{"formula": "zinc indium gallium telluride ZnInGaTe4", "sg": "C2, no. 5", "xc": "PBEsol", "ΔE_mix vs. I-4 ZnIn2Te4 and I-4 ZnGa2Te4 [meV per atom]": 1.685}